Computed values

Crystal & Case & Method & Remark & Calculated pre-reaction bandgap of the thin slab with surface states [eV] & Energy of the highest occupied state of the initial slab, referenced to vacuum [eV] & E$_{LUMO}$ (slab, before reaction, vs. vacuum) [eV] & Calculated transition-state bandgap of the thin slab with surface states [eV] & Calculated electronic gap of the thin slab model with surface-bound products, counting surface states [eV] \\
\hline
amorphous SiO$_2$ with a surface OH density of 4.1 nm⁻² & etch step (*O)3SiF + PF5(g) → (*O)2SiF2 + *OPF4 (PF5 breaking the Si-O back bond), cleavage of the 1.60 Å bond of the Si initially coordinated by F at 1.58 Å and O at 1.60, 1.61 and 1.63 Å, cell area 1.45 nm² & HSE06-D3(BJ)//r²SCAN+rVV10 & one patch of a glass that a learned potential made; one site of one small amorphous model; the reference surface relaxed to a lower form; the surface is metastable, as it has a lower form & 7.36 & -9.27 & -1.91 & 7.21 & 7.45 \\